DFT results

Task: estimate the HSE03 result for In2B2PAs3 [Cm, No. 8] (+0.75% (010) biaxial strain).
Answer: calculated band gap 0.3 eV

Task: estimate the PBEsol+DMFT result for NbSnPtS6 [P3m1, No. 156].
Answer: largest lasting moment of a d shell in the paramagnet 0.247 μB, largest instantaneous moment of a d shell 1.675 μB and mass enhancement of the quasiparticles 1.175

Task: estimate the GGA-PBEsol result for CrV2CN2 [Fmmm, No. 69] (+0.5% (001) biaxial strain).
Answer: volume 9 Å³/atom

Q: What does PBEsol+DMFT give for AlCo [Pnma, No. 62]?
A: The largest lasting moment of a d shell in the paramagnet is 0.250 μB, the largest instantaneous moment of a d shell is 1.374 μB and the mass enhancement of the quasiparticles is 1.517.

Task: estimate the GGA-PBEsol result for Pt6Mn5Ru [C2/m, No. 12] (remark: not the ground state).
Answer: density of states within about 0.4 eV of the Fermi level 1.066 states/eV per atom, spin polarisation near the Fermi level 26.53 % and largest spin moment on one atom 3.441 μB

Q: What does WC give for ordered SrCaSi0.5Ge0.5 [Imma, No. 74] (-1.5% (001) biaxial strain) (remark: doubtful: the gap is so narrow that the bands may be inverted)?
A: The hole mass (harmonic mean over directions) is 0.278 m_e.

Task: estimate the r2SCAN meta-GGA result for ScGaWO6 [P-31c, No. 163].
Answer: volume 11 Å³/atom

Q: What does r2SCAN meta-GGA give for Ti2Co3Cu [R-3m, No. 166] (remark: doubtful)?
A: The transverse speed of sound in a polycrystal is 2.954 km/s and the elastic Debye temperature is 421.8 K.